Calculated properties

compound; symmetry; system; method; remark; result
CdHfO3(11-20); #161; 8.3 Å film; GGA-PBEsol; -; computed energy band gap 2.2 eV
CGe2Si3(100); #44; 9.0 Å film; r²SCAN; doubtful: it includes the strain energy of another functional's geometry; surface energy per unit area 1.2 J m⁻²
2H-S2Ta; -; atomically thin sheet, 1 layer; PBE+D3(BJ); -; electronic density of states near the Fermi level (within about 0.2 eV) 0.746 states/eV per atom
MgO6SnZn4; #8; -; HSE; doubtful: it includes the strain energy of another functional's geometry; mixing energy relative to MgZn2O3 and SnZn2O3 in the Cm structure 33.19 meV per atom